DFT results

beta-SiC, carbon divacancy, 3C polytype, charge +1, spin 1/2, about Cs symmetry, nucleus: C with 4 Si at 1.87 to 1.90 Å, 1.87 Å from the atom with the most spin, mean of 2 alike, the higher in isotropic coupling's size of 2 such by PBEsol on HSE06 geometries -> isotropic ¹³C hyperfine coupling a 18.2 MHz, axial ¹³C hyperfine coupling b (A∥ = a + 2b) 4.77 MHz, net spin on the atom (in its Voronoi cell) 0.049 electrons